Computed values

Calculations on AlB2-type ZrB2 with LDA yield a density of states within about 0.4 eV of the Fermi level of 0.094 states/eV per atom.
Calculations on Nb2Se [P4/nmm, #129] with rVV10 yield a density of states within about 0.4 eV of the Fermi level of 0.629 states/eV per atom.
With PBEsol, we obtain for VB4 [C2/m] (remark: doubtful: it relaxed to a cell whose proportions differ from the given one's by over 8%) a density of states within about 0.4 eV of the Fermi level of 0.309 states/eV per atom.
Calculations on VS2 [P63/mmc, #194] with r²SCAN+D3(BJ)+SOC yield a density of states within about 0.4 eV of the Fermi level of 0.391 states/eV per atom, a largest spin moment on one atom of 0.996 μB and a largest orbital moment on one atom, in size of 0.012 μB.
Calculations on Mo6RuAlC4 [P-6m2, #187] with HSE06 yield a density of states within about 0.4 eV of the Fermi level of 0.521 states/eV per atom.
With optB86b-vdW+SOC, we obtain for Sr2BiH2 [I4/mmm] a density of states within about 0.4 eV of the Fermi level of 0.157 states/eV per atom.
With HSE06, we obtain for Pb3C2Ge [Cm, #8] a density of states within about 0.4 eV of the Fermi level of 0.123 states/eV per atom.
Calculations on Zr2NiGa3 [R-3m] with optPBE-vdW yield a density of states within about 0.4 eV of the Fermi level of 0.842 states/eV per atom.